Computed values

When Cu_Si substitutional defect at the Σ3 (112)/[1-10] symmetric tilt GB in fluorite CoSi2 (0.96 solute atoms per nm²) is calculated with LAK + Landauer transport (remark: the same calculation in r2SCAN missed its lab check on pure metals' clean boundaries; may not be converged), the excess specific resistance relative to the clean boundary is 0.060 fΩ m², the resistance-area product is 1.86 fΩ m², the mean electron reflectivity is 60.0 % and the specific Landauer conductance (per unit area) is 0.3225 ×10¹⁵ S/m². When substitutional Co (Ni site) at the (101) twin boundary of NiSi in the MnP structure (0.99 solute atoms per nm²) is calculated with r²SCAN + Landauer transport (remark: this method missed its lab check on pure metals' clean boundaries; a lower structure may exist; the solute hardly binds there; the solute's site lies off the boundary plane; may not be converged), the excess specific resistance relative to the clean boundary is 0.15 fΩ m², the resistance-area product is 1.83 fΩ m², the mean electron reflectivity is 53.3 % and the specific Landauer conductance (per unit area) is 0.2913 ×10¹⁵ S/m². When B in fcc Cu (at the Σ3 (112)[1-10] STGB) (interstitial, 1.6 solute atoms per nm²) is calculated with PBEsol + Landauer transport (remark: the same calculation in r2SCAN missed its lab check on pure metals' clean boundaries; may not be converged), the excess specific resistance relative to the clean boundary is 0.113 fΩ m², the resistance-area product is 0.217 fΩ m², the mean electron reflectivity is 19.6 % and the specific Landauer conductance (per unit area) is 0.9062 ×10¹⁵ S/m². When Ru at the Σ5 (310)[001] symmetric tilt grain boundary in bcc W (substituting for W, 3.15 solute atoms per nm²) is calculated with PBEsol + Landauer transport (remark: the same calculation in r2SCAN missed its lab check on pure metals' clean boundaries; may not be converged), the excess specific resistance relative to the clean boundary is 0.030 fΩ m², the resistance-area product is 1.06 fΩ m², the mean electron reflectivity is 50.3 % and the specific Landauer conductance (per unit area) is 0.4731 ×10¹⁵ S/m². We ran PBEsol + Landauer transport on silver at a Σ3 (110) twist grain boundary in body-centered cubic molybdenum (substituting for Mo, 1.19 solute atoms per nm²) (remark: the same calculation in r2SCAN missed its lab check on pure metals' clean boundaries; may not be converged) and found that its excess specific resistance relative to the clean boundary is 0.078 fΩ m², its resistance-area product is 0.819 fΩ m², its mean electron reflectivity is 49.5 % and its specific Landauer conductance (per unit area) is 0.6044 ×10¹⁵ S/m². We ran LAK + Landauer transport on Mg substituting for Cu at the Σ5 (310)[001] symmetric tilt grain boundary in θ-CuAl2 (2.2 solute atoms per nm²) (remark: the same calculation in r2SCAN missed its lab check on pure metals' clean boundaries; may include another fault beside the boundary; may not be converged) and found that its excess specific resistance relative to the clean boundary is 0.089 fΩ m², its resistance-area product is 0.613 fΩ m², its mean electron reflectivity is 35.8 % and its specific Landauer conductance (per unit area) is 0.5832 ×10¹⁵ S/m². When Cu at the Σ5 CSL twist boundary on the (001) plane of fcc Ir (substituting for Ir, 2.71 solute atoms per nm²) is calculated with PBEsol + Landauer transport (remark: the same calculation in r2SCAN missed its lab check on pure metals' clean boundaries; may not be converged), the excess specific resistance relative to the clean boundary is 0.128 fΩ m², the resistance-area product is 0.729 fΩ m², the mean electron reflectivity is 59.8 % and the specific Landauer conductance (per unit area) is 0.8201 ×10¹⁵ S/m².